CCSD(T)//ωB97X-D3(BJ) predicts that gaseous RuO2Br2 (name: dibromodioxoruthenium) (remark: not checked against measurements) has a vertical IE of 9.88 eV, an IE_ad of 9.81 eV, an E(neutral) − E(anion) with both at the neutral equilibrium geometry of 2.72 eV, an adiabatic electron affinity of 3.28 eV and an anion vertical electron detachment energy (VEDE) of 3.29 eV.
PBE0-D3(BJ)//ωB97X-D3(BJ) predicts that gaseous Nb(NH2)5 (name: pentaamidoniobium) (remark: not checked against measurements) has a vertical IE of 8.13 eV, an IE_ad of 7.39 eV, an adiabatic electron affinity of 0.56 eV and an anion vertical electron detachment energy (VEDE) of 1.13 eV.